First-principles data

With binary-encounter-Bethe (BEB) theory on G0W0 levels//ωB97X-D3(BJ), we obtain for gaseous PhCHO (name: benzaldehyde) (remark: not checked against measurements) a total electron-impact ionization cross section Q_ion(70 eV) of 17.0 Å², a total electron-impact ionization cross section Q_ion(100 eV) of 16.7 Å², a total electron-impact ionization cross section Q_ion(200 eV) of 13.4 Å², a total electron-impact ionization cross section Q_ion(500 eV) of 7.94 Å² and a total electron-impact ionization cross section Q_ion(1000 eV) of 4.83 Å². Calculations on gaseous CoH(CO) (name: carbonylhydridocobalt) with binary-encounter-Bethe (BEB) theory on G0W0 levels//ωB97X-D3(BJ) (remark: not checked against measurements) yield a total electron-impact ionization cross section Q_ion(70 eV) of 7.55 Å², a total electron-impact ionization cross section Q_ion(100 eV) of 7.71 Å², a total electron-impact ionization cross section Q_ion(200 eV) of 6.81 Å², a total electron-impact ionization cross section Q_ion(500 eV) of 4.51 Å² and a total electron-impact ionization cross section Q_ion(1000 eV) of 2.90 Å². Calculations on gaseous BMeCl (name: chloro(methyl)boron) with binary-encounter-Bethe (BEB) theory on G0W0 levels//ωB97X-D3(BJ) (remark: not checked against measurements) yield a total electron-impact ionization cross section Q_ion(70 eV) of 8.60 Å², a total electron-impact ionization cross section Q_ion(100 eV) of 8.22 Å², a total electron-impact ionization cross section Q_ion(200 eV) of 6.33 Å², a total electron-impact ionization cross section Q_ion(500 eV) of 3.62 Å² and a total electron-impact ionization cross section Q_ion(1000 eV) of 2.17 Å². Calculations on gaseous Te(OH)(OMe) (name: hydroxo(methoxo)tellurium) with binary-encounter-Bethe (BEB) theory on G0W0 levels//ωB97X-D3(BJ) (remark: not checked against measurements) yield a total electron-impact ionization cross section Q_ion(70 eV) of 11.9 Å², a total electron-impact ionization cross section Q_ion(100 eV) of 11.5 Å², a total electron-impact ionization cross section Q_ion(200 eV) of 9.19 Å², a total electron-impact ionization cross section Q_ion(500 eV) of 5.42 Å² and a total electron-impact ionization cross section Q_ion(1000 eV) of 3.29 Å². Calculations on gaseous Hf(NHMe)(OMe)3 (name: trimethoxo(methylamido)hafnium) with binary-encounter-Bethe (BEB) theory on G0W0 levels//ωB97X-D3(BJ) (remark: not checked against measurements) yield a total electron-impact ionization cross section Q_ion(70 eV) of 25.3 Å², a total electron-impact ionization cross section Q_ion(100 eV) of 25.0 Å², a total electron-impact ionization cross section Q_ion(200 eV) of 20.3 Å², a total electron-impact ionization cross section Q_ion(500 eV) of 12.1 Å² and a total electron-impact ionization cross section Q_ion(1000 eV) of 7.40 Å². Calculations on gaseous AgMe (name: methylsilver) with binary-encounter-Bethe (BEB) theory on G0W0 levels//ωB97X-D3(BJ) (remark: not checked against measurements) yield a total electron-impact ionization cross section Q_ion(70 eV) of 9.67 Å², a total electron-impact ionization cross section Q_ion(100 eV) of 9.51 Å², a total electron-impact ionization cross section Q_ion(200 eV) of 7.80 Å², a total electron-impact ionization cross section Q_ion(500 eV) of 4.75 Å² and a total electron-impact ionization cross section Q_ion(1000 eV) of 2.93 Å². Calculations on gaseous SiCl2(OSiH3) (name: dichloro(siloxo)silicon) with binary-encounter-Bethe (BEB) theory on G0W0 levels//ωB97X-D3(BJ) (remark: not checked against measurements) yield a total electron-impact ionization cross section Q_ion(70 eV) of 15.2 Å², a total electron-impact ionization cross section Q_ion(100 eV) of 14.5 Å², a total electron-impact ionization cross section Q_ion(200 eV) of 11.3 Å², a total electron-impact ionization cross section Q_ion(500 eV) of 6.47 Å² and a total electron-impact ionization cross section Q_ion(1000 eV) of 3.88 Å². With binary-encounter-Bethe (BEB) theory on G0W0 levels//ωB97X-D3(BJ), we obtain for gaseous Si(NH2)(OMe) (name: amido(methoxo)silicon) (remark: not checked against measurements) a total electron-impact ionization cross section Q_ion(70 eV) of 10.9 Å², a total electron-impact ionization cross section Q_ion(100 eV) of 10.6 Å², a total electron-impact ionization cross section Q_ion(200 eV) of 8.46 Å², a total electron-impact ionization cross section Q_ion(500 eV) of 4.97 Å² and a total electron-impact ionization cross section Q_ion(1000 eV) of 3.01 Å². With binary-encounter-Bethe (BEB) theory on G0W0 levels//ωB97X-D3(BJ), we obtain for gaseous PtCl(CO)2 (name: dicarbonylchloroplatinum) (remark: not checked against measurements) a total electron-impact ionization cross section Q_ion(70 eV) of 15.5 Å², a total electron-impact ionization cross section Q_ion(100 eV) of 15.4 Å², a total electron-impact ionization cross section Q_ion(200 eV) of 12.6 Å², a total electron-impact ionization cross section Q_ion(500 eV) of 7.63 Å² and a total electron-impact ionization cross section Q_ion(1000 eV) of 4.68 Å². Calculations on gaseous FeS (name: iron monosulfide) with binary-encounter-Bethe (BEB) theory on G0W0 levels//ωB97X-D3(BJ) (remark: not checked against measurements) yield a total electron-impact ionization cross section Q_ion(70 eV) of 9.08 Å², a total electron-impact ionization cross section Q_ion(100 eV) of 8.71 Å², a total electron-impact ionization cross section Q_ion(200 eV) of 7.01 Å², a total electron-impact ionization cross section Q_ion(500 eV) of 4.28 Å² and a total electron-impact ionization cross section Q_ion(1000 eV) of 2.66 Å². With binary-encounter-Bethe (BEB) theory on G0W0 levels//ωB97X-D3(BJ), we obtain for gaseous C2F3I (name: trifluoroiodoethylene) (remark: not checked against measurements) a total electron-impact ionization cross section Q_ion(70 eV) of 11.2 Å², a total electron-impact ionization cross section Q_ion(100 eV) of 11.2 Å², a total electron-impact ionization cross section Q_ion(200 eV) of 9.45 Å², a total electron-impact ionization cross section Q_ion(500 eV) of 5.85 Å² and a total electron-impact ionization cross section Q_ion(1000 eV) of 3.63 Å². With binary-encounter-Bethe (BEB) theory on G0W0 levels//ωB97X-D3(BJ), we obtain for gaseous APTES (name: (3-aminopropyl)triethoxysilane) (remark: not checked against measurements) a total electron-impact ionization cross section Q_ion(70 eV) of 37.0 Å², a total electron-impact ionization cross section Q_ion(100 eV) of 36.3 Å², a total electron-impact ionization cross section Q_ion(200 eV) of 29.2 Å², a total electron-impact ionization cross section Q_ion(500 eV) of 17.3 Å² and a total electron-impact ionization cross section Q_ion(1000 eV) of 10.5 Å².